rearranged bare β-Ga$_2$O$_3$(010) after 2-for-1 replacement of oxygen by bromine (0.7 O replaced per nm²), 1.37 nm² cell / r²SCAN+rVV10 (remark: a rebuilt layer, which a real surface needn't reach; from a provisional projection) / bond-averaged Br-Ga ICOHP for added Br atoms with Ga coordination number 2: -4.16 eV / ICOBI-derived mean bond order of Br–Ga bonds formed by added Br having 2 Ga in the first coordination shell: 0.59